compound, system, functional, H-Ge distance at the transition state (a bond that the reaction forms) [Å], Si-H distance at the transition state (a bond that the reaction breaks) [Å], lower bound on the transition state's imaginary frequency [cm-1]
otherwise clean Ge(001)-2x1 strained in plane by −3.0%, "reaction SiH2* → SiH* + H* (decomposition of an adsorbed fragment; the group's H moves to a surface Ge atom that is bonded to its site) bridging neighbouring atoms of two dimers in one row (Ge and Ge), 2.41 nm² cell", r2SCAN+rVV10, 1.68, 2.04, 553